DFT results

crystal  symmetry  system  functional  remark  result  experimental value
GeSi5C6  Cm  Al substituting for Si (site 4 of 5), 6.67% Al  r²SCAN+D3(BJ)  -  electronic density of states near the Fermi level (within about 0.4 eV) 0.060 states/eV per atom  -
VO2(R)  -  -  LDA  -  electronic density of states near the Fermi level (within about 0.4 eV) 0.575 states/eV per atom; spin polarization near the Fermi level 59.75 %; max. atomic spin moment m_s 1.052 μB  -
In6Zr  #225  -  r²SCAN+SOC  -  electronic density of states near the Fermi level (within about 0.4 eV) 0.521 states/eV per atom  -
NiPdPt2Co2  #99  -  optB88-vdW  -  electronic density of states near the Fermi level (within about 0.4 eV) 1.268 states/eV per atom; spin polarization near the Fermi level -50.86 %; max. atomic spin moment m_s 1.820 μB  -
InAuLaSr  #216  -  r²SCAN+SOC  -  electronic density of states near the Fermi level (within about 0.4 eV) 0.633 states/eV per atom  -
UN  #225  -  PBEsol+SOC  -  electronic density of states near the Fermi level (within about 0.4 eV) 2.046 states/eV per atom; max. atomic spin moment m_s 0.902 μB; largest orbital moment magnitude on any atom 0.882 μB  ordered moment 0.75 μB (NaCl type, for U, extrapolated to 0 K, neutron diffraction)
CuPd3Y4  #25  substitutional Sr on the Y site (next to 7 Pd), 1 of 16 replaced  HSE06  -  electronic density of states near the Fermi level (within about 0.4 eV) 0.544 states/eV per atom  -
MgIn12Sn3  P4/mmm  neutral Sn vacancy (site 1 of 2), 32-atom cell  LDA  -  electronic density of states near the Fermi level (within about 0.4 eV) 0.445 states/eV per atom  -
Ni4RhHf  #216  substitutional Cu on the Rh site, 1 of 4 replaced  r²SCAN+SOC  -  electronic density of states near the Fermi level (within about 0.4 eV) 1.060 states/eV per atom  -
Sn2Si5C6Ge  R3m  -  r²SCAN  -  electronic density of states near the Fermi level (within about 0.4 eV) 0.089 states/eV per atom  -
Hf5ZrN6  Cm  neutral N vacancy (site 4 of 6), 36-atom cell  PBEsol  -  electronic density of states near the Fermi level (within about 0.4 eV) 0.267 states/eV per atom  -
Al8CuCoRu6  #123  -  N12  doubtful  electronic density of states near the Fermi level (within about 0.4 eV) 0.606 states/eV per atom  -